Simulation summary

Within ωB97X-D3(BJ), gaseous GeOF2⁻ (doublet, anion of: difluorooxogermanium) is found to have a Hirshfeld charge on the Ge atom of 0.23 e, a Hirshfeld charge on the O atom of -0.57 e, a Hirshfeld charge on each F atom of -0.33 e, a Hirshfeld spin population on the Ge atom of 0.56, a Hirshfeld spin population on the O atom of 0.30 and a Hirshfeld spin population on each F atom of 0.07.

Within ωB97X-D3(BJ), gaseous GeCl2I2 (name: dichlorodiiodogermane) is found to have a Hirshfeld charge on the Ge atom of 0.31 e, a Hirshfeld charge on each Cl atom of -0.12 e and a Hirshfeld charge on each I atom of -0.03 e.

gaseous GeCl3(NCO) (name: trichloro(isocyanato)germane) was studied in ωB97X-D3(BJ), where its Hirshfeld charge on the Ge atom equals 0.50 e, its Hirshfeld charge on each Cl atom equals -0.11 e and its Hirshfeld charge on the isocyanato ligand equals -0.19 e.